Computed values

W at the Σ11 (113)[11̄0] STGB in fcc Cu (replacing Cu, 4.72 solute atoms per nm²) was studied in PBEsol + Landauer transport (remark: the same calculation in r2SCAN missed its lab check on pure metals' clean boundaries; may not be converged), where its ΔγGB (specific resistance change from the clean GB) equals 1.11 fΩ m², its resistance-area product equals 1.17 fΩ m², its average electron reflection coefficient equals 57.2 % and its area-normalized Landauer conductance equals 0.4872 ×10¹⁵ S/m². Within r2SCAN + Landauer transport, asymmetric coincidence-site-lattice GB in bcc Mo, Σ = 75, 52.2°, (3 4̄ 0)/(2 1̄1 10), with O interstitial (site at rank 2 of 142 in descending stability according to a machine-learned interatomic potential, solute atoms per area 0.67 nm⁻²) (remark: this method missed its lab check on pure metals' clean boundaries) is found to have a ΔγGB (specific resistance change from the clean GB) of 0.015 fΩ m², a resistance-area product of 0.959 fΩ m², a mean electron reflection probability for incidence from the (3 4̄ 0) grain of 53.4 %, a mean electron reflection probability for incidence from the (2 1̄1 10) grain of 52.7 % and an area-normalized Landauer conductance of 0.5530 ×10¹⁵ S/m². interstitial-site O at the 77° asymmetric boundary joining (9 5̄ 4̄ 3̄) and (3̄ 8 5̄ 7̄) grain surfaces in Ru (hcp) (site at rank 3 of 116 in descending stability according to a machine-learned interatomic potential, solute atoms per area 1.09 nm⁻²) was studied in LAK + Landauer transport (remark: the same calculation in r2SCAN missed its lab check on pure metals' clean boundaries), where its ΔγGB (specific resistance change from the clean GB) equals 0.057 fΩ m², its resistance-area product equals 0.770 fΩ m², its mean electron reflection probability for incidence from the (9 5̄ 4̄ 3̄) grain equals 53.3 %, its mean electron reflection probability for incidence from the (3̄ 8 5̄ 7̄) grain equals 56.9 % and its area-normalized Landauer conductance equals 0.7157 ×10¹⁵ S/m².